First-principles data

According to PBE, rock-salt InN in Fm-3m (on the lattice of HfN) has an isotropic shear modulus μ (Hill approximation) of 128.6 GPa, a Hill-averaged Young's modulus of 329.3 GPa, an elastic tensor component C12 of 167.9 GPa, an elastic tensor component C44 of 132.3 GPa and a S-wave velocity of the polycrystalline material of 3.761 km s⁻¹.
According to PBE, NiAl5 in P4/mmm has a mean atomic volume of 15.0 Å^3/atom.
At the PET-OMat-S (machine-learned potential) level, SnSi5 in Imm2 (remark: without LO-TO splitting) shows an ω_max(Γ) of 490 cm-1.
According to PBEsol, AuIn2Sn2 in Aea2 (biaxially strained by +4.5% in the (001) plane, cell otherwise fixed) (remark: doubtful) has a density of electronic states g(E) within roughly 0.2 eV on either side of the Fermi level of 0.492 states/eV per atom and an energy relative to the unstrained structure of 32.00 meV/atom.